In4NAs2P (R3m, no. 160) by HSE06 => calculated band gap 0.00 eV
K2Tl2Se3S (Fmm2) by PBEsol => calculated band gap 1.11 eV
SrLaCdIn (F-43m, no. 216) by HSE12s => calculated band gap 0.00 eV
ordered Sb2S0.5Se2.5 (C2/m, no. 12) by HLE17 (remark: doubtful: the gap is so narrow that the bands may be crossed or inverted) => calculated band gap 0.14 eV